First-principles data

reaction Al(EtCp)(CH3)2* → Al(EtCp)(CH3)* + CH3* on Al-terminated NiAl(100) | rev-vdW-DF2 | r(Al···C) of the scissile bond in the transition structure 3.48 Å | transition-state imaginary-mode wavenumber with immobile slab atoms, sign dropped 197 cm-1 | zero-point energy correction to the forward activation energy -0.04 eV
GaN(10-10) surface with one NH2 on every surface Ga atom and one H on every surface N atom, etch step *NH + HBr(g) → Br (held as an anion, near the surface but with no covalent bond to it) + *NH-H (HBr splitting its H-Br bond), supercell cross-section 0.99 nm² | RPBE//r2SCAN+rVV10 (remark: not checked against measurements) | ΔE_rxn from isolated reactants to product 1.21 eV
Si dopant on the Hf site at the 180° (010) domain wall in orthorhombic Pca2_1 HfO2, with the tetragonal pattern reversed and the polar layers in register, which is locally Pbca, at -2% biaxial strain across the polar axis, charge 0, defect at (0, 0, 0) of the non-polar parent's cell, one defect per 52 Å² of wall, wall moving with oxygen crossing the cation plane | PBEsol on r2SCAN+rVV10 geometries (remark: not checked against measurements; a lower path may be missing) | energy barrier for the domain wall to step through the defect in the easier direction 0.355 eV | E_a for the wall step through the defect, harder direction 0.691 eV | overall migration barrier of the domain wall past the defect in the easier direction 1.019 eV | highest overall energy barrier for domain-wall motion past the defect in the harder direction 1.035 eV
α-cristobalite SiO2(101) with 4.9 single silanols per nm², reaction O-AlCl2* + N2H4 → O-AlCl(NHNH2)* + HCl (co-reactant's ligand exchange; following O-H* + AlCl3 → O-AlCl2* + HCl; the grafted Al is bonded to one O and one OH of the surface), 1.63 nm² cell | r2SCAN+rVV10 (remark: not checked against measurements; includes a rearrangement of the surface) | adsorption energy E_ads of the reactant (negative = exothermic) -1.25 eV
sapphire (aluminum oxide), vacancy-La pair (V(O)–La(Al)), spin-polarized, total moment 0 μB at charge state +2 and 1 μB at charge state +1, not the lowest-energy structure but a metastable one at charge state +2 | HSE06 hybrid DFT | generalised configuration coordinate offset ΔQ between the +2 and +1 charge states 2.33 amu^½ Å | largest atomic displacement between the +2 and +1 charge states 0.19 Å
polar orthorhombic (Pca21) ZrO2 with Al on 6.25% of the cation sites and Cl on 3.12% of the anion sites, σ = 0, single SQS configuration, Zr30Al2O62Cl2 | DFT (PBEsol) | mean strain-clamped static permittivity, electronic plus ionic 27.6 | ε_11^S (static, a = long axis) 21.1 | static dielectric constant along b at fixed strain 29.8 | clamped static relative permittivity along the polar axis c 31.7
gallium arsenide, Si-Ga pair (Si(As)–Ga(As)), charge +1, spin 1, about Cs symmetry, nucleus: As with 4 Ga at 2.42 to 2.47 Å, 4.03 Å from the atom with the most spin, mean of 2 alike | HSE06 hybrid DFT (remark: the ground state is unsure; the isotropic part lacks core polarization; in a test radical the isotropic part was over 25% off the all-electron value) | smallest-magnitude principal value of the ⁷⁵As hyperfine tensor -2.59 MHz | ⁷⁵As principal hyperfine coupling constant of intermediate magnitude -4.11 MHz | largest-magnitude principal value of the ⁷⁵As hyperfine tensor 30.0 MHz
bare Cu2O(111), reaction TiCl4 → TiCl3* + Cl* (dissociative adsorption), 1.24 nm² cell | HSE06-D3(BJ)//r2SCAN+rVV10 | calculated E_gap (thin slab, incl. surface states, before reaction) 2.05 eV | pre-reaction HOMO level of the slab relative to E_vac -5.84 eV | lowest unoccupied eigenvalue of the slab prior to the step (E_vac = 0) -3.79 eV
monoclinic hafnia (P21/c, monoclinic), Ta-N pair (Ta(Hf)–N(O)), S = 1/2 center of charge +1 and roughly C1 symmetry, on the O site coordinated by 3 Hf at 2.08 Å on average | DD-PBE0 on HSE06 geometries (remark: this charge is never the stable one) | summed spin population Σρ(Hf) 0.00 electrons | summed spin population Σρ(N) 0.83 electrons | summed spin population Σρ(O) 0.19 electrons | summed spin population Σρ(Ta) -0.01 electrons
oxygen interstitial near the interface between monoclinic HfO2(001) and amorphous SiO2, 0.3 Å into the monoclinic HfO2 from interface 2, bonded to 2 Si at charge +2, bonded to 2 Si at charge -2, Fermi level at the VBM of monoclinic HfO2, against O2 molecules | HSE06 hybrid DFT (remark: one site in one model; the defect moves or rebonds away from this site; its depth differs with its charge; not checked against measurements) | defect formation energy in charge state +1 -0.53 eV
a-In-Ga-O (cation ratio In:Ga = 1:2), Ga atom (bonded to 5 O; 2.62 Å from the defect) at an O vacancy holding one H (charge -1; as H on metal; the missing O was bonded to 2 In and 1 Ga; nearest metals In at 1.9 Å, In at 1.9 Å, Ga at 1.9 Å, In at 3.3 Å and Ga at 3.5 Å) | LAK on r2SCAN geometries (remark: such values missed their lab check; a learned potential made the glass; metals trap two of the electrons, and in HSE06 such forms are almost never as stable as charge +1; the sign means little, as η is near 1) | ⁷¹Ga C_Q -22.3 MHz
surface formed by adsorbing 7.5 HF per nm² on fluorinated rutile GeO2(110) with terminal and bridging F coverages of 5.6 and 5.6 nm⁻², respectively, 1.07 nm^2 surface supercell | r2SCAN+rVV10 (remark: a rebuilt layer, which a real surface needn't reach; from a provisional projection; sensitive to the slab's thickness) | mean pre-modification ICOHP of the unbroken back bonds to Ge for a lifted surface O atom that binds 2 added H -6.38 eV | average ICOHP of the intact O–Ge back bonds after modification for a lifted surface O atom bonded to 2 added H -5.13 eV
clean Si(001)-(2×1) surface, reaction AlCl3(g) → AlCl2* + Cl* (dissociative adsorption; the two halves go to the two atoms of one dimer) at whichever two nearby dimer atoms give the lowest path (bare Si and bare Si), slab area 2.36 nm² per cell | r2SCAN+rVV10 (remark: the saddle may be that of another motion) | change in zero-point energy from the adsorbed initial state to the transition state 0.01 eV | zero-point vibrational energy (ZPVE) correction to the transition state energy with respect to the isolated reactants 0.04 eV
4H-silicon carbide, Si-site vanadium, 4H polytype, charge +1, on the Si site with 4 C at 1.89 to 1.90 Å, atom: Si with 4 C at 1.87 to 1.91 Å, 3.1 Å from the defect | r2SCAN meta-GGA | net Bader charge on Si in the ground state 2.73 e | Si Bader charge variation ΔQ with respect to the perfect lattice -0.01 e
a regular Si-O bond near the interface of amorphous Al2O3 on amorphous SiO2, 0.4 Å into the amorphous Al2O3 from interface 1, total charge 0, reaction: Si-O + HF → Si-F + H-O | r2SCAN+rVV10 + transition-state theory with a kT/h prefactor (remark: one path at one site in one model; an end point may not be fully relaxed; not checked against measurements) | log10 of the zero-point-energy-corrected forward reaction frequency in Hz (s⁻¹) at 125 °C -12.2 | log10 of the zero-point-energy-corrected forward reaction frequency in Hz (s⁻¹) at 400 °C -1.7 | log10 of the reverse-reaction rate per second with zero-point vibrational energy correction, 125 °C 3.1 | log10 of the reverse-reaction rate per second with zero-point vibrational energy correction, 400 °C 7.3
wurtzite ZnO(10-10) bearing 11.9 F per nm² after fluorination, Cl atom (bonded to Hf; Cl-Hf 2.33 Å) of intact adsorbed HfCl4, θ = 0.75 nm⁻² | r2SCAN ΔSCF on r2SCAN+rVV10 geometries (remark: its lab check passed, but had no case like this; the surface is metastable, as it has a lower form; at best metastable, as a reacted form is lower; a bond of the surface opens) | Cl 2p3/2 BE (vs. E_vac of the adsorbate-free surface, one-point calibration to experiment) 204.97 eV
h-boron nitride (P63/mmc, hexagonal), N-Al pair (N(B)–Al(B)), at the measured lattice, charge +2, atom: B with 3 N at 1.41 to 1.51 Å, 2.5 Å from the defect | r2SCAN meta-GGA | net Bader charge on B in the ground state 2.21 e | B Bader charge variation ΔQ with respect to the perfect lattice -0.01 e
Zn2SiO4 glass, reaction Si-O + H2 → Si-H + H-O of one molecule with one Si-O bond, for cleavage of an individual 1.62 Å Si–O bond chosen for a low-lying transition state, target Si bearing 4 O, departing O shared by 1 Si and 2 Zn at 120° and 141° to that bond | r2SCAN on r2SCAN+rVV10 geometries (remark: the same calculation in r2SCAN+rVV10 missed its lab check on reaction energies; a learned potential made the glass; other bonds change too; the search is unsure in glasses with a metal; reducing the cations instead may be far more favourable; the attacked bond doesn't fully break) | energy change on reaction, starting from the free gas and the gas-free glass (negative when favoured) 1.04 eV
wurtzite BeO (P63mc), F on O's site next to a vacancy of Be, charge -1, atom: O with 3 Be at 1.54 to 1.55 Å, 1.8 Å from the defect | r2SCAN meta-GGA | net Bader charge on O in the ground state -1.68 e | O Bader charge variation ΔQ with respect to the perfect lattice 0.04 e
(0001)-oriented AlN whose top aluminum layer is 75% OH-capped and 25% H2O-capped, etch step *Al + *OH + HCl(g) + H2O(g) → *Al-Cl + H2O(g) + H2O(g) (HCl turning OH into H2O, with H2O as the proton's relay), supercell cross-section 1.00 nm² | rev-vdW-DF2//r2SCAN+rVV10 (remark: not checked against measurements; the polar slab has an unscreened field; the surface is metastable, as it has a lower form) | energy change on co-adsorbing the two unreacted molecules (negative means bound) -0.96 eV
a-InGaZnO (In:Ga:Zn = 1:1:2), O atom (bonded to 1 Ga and 3 Zn at 1.86 to 2.00 Å), melt-quench model no. 7, without defects | r2SCAN meta-GGA (remark: such values missed their lab check; a learned potential made the glass) | oxygen-17 quadrupolar coupling C_Q 1.64 MHz | electric-field-gradient (EFG) asymmetry η 0.76
bare Ta(110) surface, ordered monolayer of the thiol C6H6S (R-SH → RS* + ½ H2, R = phenyl), Γ = 3.72 molecules nm⁻², 2/cell | rev-vdW-DF2 (remark: a ring has leant over, and binds through its carbons; a packing with broken molecules is lower, so the layer may not last) | average number of bonds anchoring the adsorbate to the surface 9 per molecule
the gas-phase protolysis Ir(EtCp)(CO)2 + HI → IrI(CO)2 + EtCpH, EtCpH: 1-ethylcyclopentadiene | PW6B95-D3(BJ)//ωB97X-D3(BJ) (remark: the same calculation in ωB97M-V missed its lab check on activation energies) | 298 K activation enthalpy for the singlet channel measured from the separated-reactant asymptote 87.7 kJ/mol
a Ge dangling bond (backed by three Si) near the interface of SiO2 on relaxed Si0.75Ge0.25(001), 0.5 Å into the Si0.75Ge0.25 from interface 2, total charge 0, reaction: Ge• + NH3 → Ge-NH2 + H | HISS (remark: one path at one site in one model; the bonds that change differ from those named; the released atom ends up bonded, not free; an end point may not be fully relaxed; the products have a lower arrangement; not checked against measurements) | final-state energy on the reaction path, measured from the unreacted neutral dangling bond and isolated NH3 1.45 eV